SiH2 adsorbed on hydroxylated α-Al2O3(0001), with 15.3 bridging OH per nm², coverage 0.73 per nm², intact; r²SCAN+rVV10; length of the shortest adsorbate-to-surface Si-O bond: 1.87 Å; largest change in Si-H bond length on adsorption: 0.005 Å
SiH2Cl2 adsorbed on GaN(0001), with OH on three in four of the top Ga atoms and H2O on the rest, coverage 0.95 per nm², intact; r²SCAN+rVV10 (remark: the slab has an unscreened polarization field; the surface is metastable, as it has a lower form; at best metastable, as a reacted form is lower in r2SCAN+rVV10; a bond of the surface opens); length of the shortest adsorbate-to-surface Si-O bond: 1.84 Å; smallest H-acceptor separation among surface-donated O-H···Cl hydrogen bonds: 2.17 Å; largest change in Si-Cl bond length on adsorption: 0.252 Å; largest change in Si-H bond length on adsorption: 0.043 Å
SiCl4 adsorbed on Ge(100)-(2×1), with one OH and one H on each dimer, and every OH on the same side of the row, coverage 0.78 per nm², intact; r²SCAN+rVV10 (remark: at best metastable, as a reacted form is lower in r2SCAN+rVV10); length of the shortest adsorbate-to-surface Si-O bond: 1.72 Å; smallest H-acceptor separation among surface-donated O-H···Cl hydrogen bonds: 2.42 Å; largest change in Si-Cl bond length on adsorption: 0.307 Å
SiH3 on amorphous HfO2 with 6.7 OH/nm², undissociated, 0.84 molecules/nm²; r²SCAN+rVV10 (remark: one small patch, and a learned potential made the glass); length of the shortest adsorbate-to-surface Si-O bond: 1.65 Å; largest change in Si-H bond length on adsorption: 0.007 Å
SiH2(NMe2)2 adsorbed on Ru(0001), with a quarter layer of O in hcp hollows (2×2), undissociated, 0.99 molecules/nm²; vdW-DF2 (remark: at best metastable, as a reacted form is lower in r2SCAN+rVV10; a bond of the surface opens); length of the shortest adsorbate-to-surface Si-O bond: 1.65 Å
SiCl4 on the AlN(0001) surface with 3/4 ML OH and 1/4 ML H2O on the top Al atoms, undissociated, 1.00 molecules/nm²; r²SCAN+rVV10 (remark: partly dissociated, with a bond stretched by over 18%; the slab has an unscreened polarization field; the surface is metastable, as it has a lower form; a bond of the surface opens); length of the shortest adsorbate-to-surface Si-O bond: 1.61 Å; smallest H-acceptor separation among surface-donated O-H···Cl hydrogen bonds: 1.89 Å; largest change in Si-Cl bond length on adsorption: 0.365 Å